ordered Ba0.25Sr0.75F2 [Pm-3m]
functional: PBE
lowest optical phonon at the zone centre (negative if imaginary): 102.9 cm⁻¹
mean electronic relative permittivity: 2.251
long-wavelength refractive index (mean over directions): 1.500
birefringence (extraordinary less ordinary index): 0.000

germanium(II) selenide, two-dimensional (2D) nanosheet
functional: PBEsol
lowest optical phonon at the zone centre (negative if imaginary): 72.99 cm⁻¹

PtInAl [F-43m], ε_biax = +3.6% in the (001) plane, all other strains zero
functional: PBEsol
lowest optical phonon at the zone centre (negative if imaginary): 135.6 cm⁻¹

La2GeSiO7 [Cm], fixed In2GeSiO7 cell
functional: PBEsol
lowest optical phonon at the zone centre (negative if imaginary): -48.78 cm⁻¹
mean electronic relative permittivity: 4.000
long-wavelength refractive index (mean over directions): 2.000

HfPtS2Se2 [Pm], +1.5% shear strain between [010] and [100]
functional: PBE+D3(BJ)
lowest optical phonon at the zone centre (negative if imaginary): 75.17 cm⁻¹

Ga2AsCl [Pmn2_1], -2% biaxial strain parallel to (001)
functional: PBEsol
lowest optical phonon at the zone centre (negative if imaginary): 37.07 cm⁻¹

Hf5ZrN6 [P-3m1]
functional: PET-OMat-S (machine-learned potential)
lowest optical phonon at the zone centre (negative if imaginary): 66.52 cm⁻¹

Cu2O [Pn-3m]
functional: PBE
lowest optical phonon at the zone centre (negative if imaginary): 36.79 cm⁻¹

MnFePd3Ni3 [Amm2]
functional: MACE-MPA-0 (machine-learned potential)
lowest optical phonon at the zone centre (negative if imaginary): 98.03 cm⁻¹

yttrium orthoniobate [Cmmm], pressurized to 1.5 GPa
functional: MACE-MPA-0 (machine-learned potential)
lowest optical phonon at the zone centre (negative if imaginary): -201.3 cm⁻¹

InGaN2 [R-3m], at 16 GPa
functional: r²SCAN+D3(BJ)
lowest optical phonon at the zone centre (negative if imaginary): 157.3 cm⁻¹

wurtzite indium monoantimonide, +2.25% [0001]/[11-20] shear strain
functional: r²SCAN
lowest optical phonon at the zone centre (negative if imaginary): 31.64 cm⁻¹

rhombohedral elemental antimony
functional: PBE
lowest optical phonon at the zone centre (negative if imaginary): 102.7 cm⁻¹

LaLuN2 [P4/mmm]
functional: LDA
lowest optical phonon at the zone centre (negative if imaginary): -441.4 cm⁻¹

CaGaGeH [P3m1]
functional: r²SCAN
lowest optical phonon at the zone centre (negative if imaginary): 142.9 cm⁻¹

LiCuS [P6_3/mmc], +1% biaxial strain parallel to (0001)
functional: PBE
lowest optical phonon at the zone centre (negative if imaginary): 47.83 cm⁻¹